| crystal | case | theory | N↑ − N↓ in the atom's Voronoi cell [electrons] |
|---|---|---|---|
| 4H-silicon carbide | Rh_i center, 4H polytype, charge 0, spin 1/2, about C1 symmetry, nucleus: Rh with 4 C at 1.96 to 2.21 Å and 6 Si at 2.14 to 2.57 Å, part of the defect, 1.96 Å from the atom with the most spin | PBEsol on HSE06 geometries | 0.212 |